* ZrSiO4 (I41/amd), selenium on the silicon site, substituted fraction x = 1/6: DFT-r2SCAN (remark: doubtful) substitution energy 8.68 eV
* AuAg3In2 (P3m1), magnesium on the silver site (site 4 of 6), substituted fraction x = 1/24: SevenNet-0 (machine-learned potential) substitution energy -0.46 eV
* M'-LuTaO4, molybdenum on the lutetium site, substituted fraction x = 1/4: vdW-DF2 (remark: doubtful: it includes the strain energy of another functional's geometry) substitution energy 5.69 eV
* FrTl3I4 (Cmmm), cadmium on the thallium site (site 1 of 2), substituted fraction x = 1/12: DFT-r2SCAN substitution energy 1.40 eV
* Rb2ZrCl4Br2 (C2/m), indium on the zirconium site, substituted fraction x = 1/4: MS-B86bl (remark: doubtful: it includes the strain energy of another functional's geometry) substitution energy 5.84 eV
* B4PAsSb2 (Pmm2), Te substituting for As, 1 in 8: DFT (LDA) (remark: doubtful: it includes the strain energy of another functional's geometry) substitution energy 1.67 eV
* Sc4InAlN6 (P2/m), cadmium on the aluminum site, substituted fraction x = 1/4: PET-OMat-S (machine-learned potential) substitution energy 3.67 eV
* ilmenite-type ZnSiO3 (R-3), tantalum on the zinc site, substituted fraction x = 1/8: DFT-r2SCAN substitution energy 2.58 eV
* Y2Pt3AuAl4 (P-4m2), palladium on the platinum site (4-fold site), substituted fraction x = 1/12: DFT-PBEsol substitution energy 0.30 eV
* α-Ga2O3, palladium on the gallium site, substituted fraction x = 1/16: DFT-HSE06 substitution energy 4.79 eV
* TiSe2 (C2/m), niobium on the titanium site, substituted fraction x = 1/12: rVV10 substitution energy 0.95 eV
* delafossite CuAlO2 (R-3m), palladium on the aluminum site, substituted fraction x = 1/13: DFT-HSE06 (remark: doubtful: it includes the strain energy of another functional's geometry) substitution energy 7.87 eV
* tetradymite-type Bi2Te2Se, magnesium on the bismuth site, substituted fraction x = 1/14: vdW-DF-cx (remark: doubtful: it includes the strain energy of another functional's geometry) substitution energy -0.75 eV
* Pt3In2 (P63/mmc), germanium on the indium site (site 1 of 3), substituted fraction x = 1/16: mBEEF (remark: doubtful: it includes the strain energy of another functional's geometry) substitution energy 0.28 eV
* Y5Zn2Bi (I4/mcm), In substituting for Zn, 1 in 8: WC (remark: doubtful: it includes the strain energy of another functional's geometry) substitution energy -0.40 eV
* KBrF4 (I4/mcm), Na substituting for K, 1 in 4: DFT-HSE06 substitution energy 0.59 eV
* Pt2Al3 (P-3m1), tungsten on the aluminum site (11-fold site), substituted fraction x = 1/27: r2SCAN+rVV10 (remark: doubtful: it includes the strain energy of another functional's geometry) substitution energy 3.58 eV
* La4YSe5 (I4/mmm), phosphorus on the selenium site (next to 6 La), substituted fraction x = 1/25: mBEEF (remark: doubtful: it includes the strain energy of another functional's geometry) substitution energy 0.19 eV
* SiC (P3m1), tellurium on the silicon site (site 4 of 5), substituted fraction x = 1/20: DFT (LDA) (remark: doubtful: it includes the strain energy of another functional's geometry) substitution energy 6.78 eV
* Rb4CdZnSn2 (C2/m), indium on the zinc site, substituted fraction x = 1/4: DFT (LDA) (remark: doubtful: it includes the strain energy of another functional's geometry) substitution energy -0.15 eV
* GdVO4 (I41/amd), zirconium on the gadolinium site, substituted fraction x = 1/6: DFT-r2SCAN substitution energy 1.56 eV
* TiSi2C3 (Imm2), Ga substituting for Si, 1 in 10: DFT-PBEsol (remark: doubtful: the cell isn't fully relaxed) substitution energy 2.40 eV
* Cd2Zn2S3Te (R3m), selenium on the tellurium site, substituted fraction x = 1/4: PET-OMat-S (machine-learned potential) substitution energy -0.67 eV
* double perovskite Ba2CdWO6, gallium on the cadmium site, substituted fraction x = 1/4: r2SCAN+D3(BJ) substitution energy 0.84 eV